Computed values

Task: estimate the BSE on r²SCAN result for YScO2(O2) [Cm] (element: O, site: O3).
Answer: E_CBM − E_peak for the first O K-edge XANES peak (BSE) 3.8 eV and O K-edge linear dichroism 14.96 Mb